Task: estimate the HSE06+rVV10 on r2SCAN+rVV10 geometries result for single Ni atom on unsupported 1H-phase WSe2 monolayer with one W atom removed (remark: not checked against measurements; the saddle is unconfirmed; assumes that the spin changes freely; leaving the opening costs more).
Answer: penetration barrier from above, relative to the landing site 0.30 eV and E_b(bottom→top) through the sheet, referenced to the landing site 0.30 eV

Q: What does HSE06-D3(BJ)//r2SCAN+rVV10 give for the reaction Al(NMe2)2* + F* + Ga(NMe2)3(g) → Al(NMe2)3* + GaF(NMe2)2(g) at the added Al atom (originally bonded to 5 F) on α-AlF3(01-12) with one added AlF3 unit (1.92 nm² cell) (remark: not checked against measurements)?
A: The reaction energy of the ligand's uptake is 0.54 eV.